Calculated properties

r2SCAN run on LaMg11Rh (C2/m) finished: C46 = 0.7 GPa
r2SCAN run on Ta6Nb3Mo (P21/m) finished: C44 = 59.7 GPa, C55 = 59.8 GPa, C66 = 55.1 GPa, C15 = 5.8 GPa, C25 = -6.9 GPa, C35 = -0.8 GPa